## lanthanum indium oxide in P63cm, No. 185
r2SCAN results
mean onsite force constant of the lanthanum atoms: 205 N/m
mean onsite force constant of the indium atoms: 254 N/m
mean onsite force constant of the oxygen atoms: 147 N/m